When NaGdTi2O6 (Cmcm) is calculated with DFT (r2SCAN), the maximum atomic magnetic moment μ_max is 6.90 Bohr magnetons, the magnetisation μ0M is 0.00 T and the FM stabilisation energy against the most favourable competing order is -1 meV per magnetic atom.
When Cu2BeSiSe4 (I-42m) is calculated with hybrid DFT (HSE06), the calculated VBM–CBM gap is 1.71 eV.
When the (100) La3CuAs2Te2 surface (Fdd2) is calculated with DFT (r2SCAN) (remark: perhaps lowered by a distortion), the surface energy γ is 0.81 J/m^2.
We ran DFT (r2SCAN) on the (10-11) Mg2HfZr3N6 surface (P3m1) and found that its surface energy γ is 1.82 J/m^2.